{"formula": "clean Ru(0001)", "case": "band of the C-H stretch of CH3 bonded to N (the 6th highest in wavenumber of 7 such; 4 modes per cell) at the reacting site after the step Ta(NMe2)5 → Ta(NMe2)4* + NMe2*, 1.0 nm² surface cell", "xc": "r²SCAN+rVV10", "remark": "such values missed their lab check in r2SCAN+rVV10; the product may have lower forms", "harmonic wave number of the lowest-energy mode in the band [1/cm]": 2751, "highest harmonic frequency in the band [1/cm]": 2838}